## BaCd3O4 (No. 65)
LDA results
remark: doubtful: it includes the strain energy of another functional's geometry
enthalpy of formation: -1.48 eV atom⁻¹